Simulation summary

r2SCAN meta-GGA predicts that a Ga atom (bonded to 4 O; 3.45 Å from the defect) at an O vacancy holding two H (charge +2; as one H on metal and a hydroxyl; the missing O was bonded to 2 Ga and 1 Zn; nearest metals Ga at 1.8 Å, Zn at 1.9 Å, Ga at 2.4 Å, In at 2.8 Å and Zn at 3.6 Å) in a-InGaZnO₄ (cooling rate 270 K/ps) (remark: not checked against measurements; a learned potential made the glass; includes a lasting rearrangement of the glass; without the cell's charged background, about 0.2 eV higher per unit of positive charge; with the core hole its sign may differ) has an initial-state Ga 1s core-level shift (CLS) from the mean Ga binding energy in the defect-free film of 0.22 eV and a change in the atom's initial-state Ga 1s binding energy on introducing the defect of -0.29 eV.